First-principles data

The (001) facet of NbCrTe5 in P21/m, no. 11 (t_film = 20.1 Å) was studied in r²SCAN, where its work function equals 4.6 eV.